r2SCAN run on amorphous InGaZnO4, O atom (bonded to 1 Ga and 2 Zn; 2.89 Å from the defect) at an O vacancy (charge 0; the missing O was bonded to 1 In and 3 Zn; nearest metals Zn at 1.6 Å, Zn at 1.8 Å, In at 1.9 Å, Zn at 2.5 Å and Ga at 3.3 Å) (remark: not checked against measurements; a learned potential made the glass; with the core hole its sign may differ) finished: initial-state O 1s binding energy relative to the average for oxygen in the defect-free film = -0.20 eV, change in the atom's initial-state O 1s binding energy on introducing the defect = 0.14 eV